First-principles data

crystal & case & theory & remark & ⁷¹Ga NMR quadrupolar coupling parameter C_Q [MHz] & quadrupolar asymmetry \\
\hline
InGaZnO$_{4}$ (amorphous) & Ga atom (neighbours O at 1.82, 1.84, 1.84 and 1.90 Å; nearest metal In at 3.01 Å; 2.5 Å from the defect) at interstitial H (charge +1; as a hydroxyl; nearest metals Ga at 2.5 Å, Zn at 2.5 Å, Zn at 2.7 Å, Ga at 2.8 Å and Ga at 3.0 Å) & LAK on r²SCAN geometries & such values missed their lab check; a learned potential made the glass; includes a lasting rearrangement of the glass & 9.9 & 0.38 \\